## orthorhombic ScTaO4 (Cmmm)
hybrid DFT (HSE06) results
calculated band gap: 4.20 eV

## trigonal WMoSe3S (P3m1)
hybrid DFT (HSE06) results
calculated band gap: 1.21 eV

## orthorhombic Fe2Ga3N5 (Cmc21)
hybrid DFT (HSE06) results
calculated band gap: 2.73 eV

## cubic Pb2PoTe (Fd-3m)
hybrid DFT (HSE06) results
calculated band gap: 0.88 eV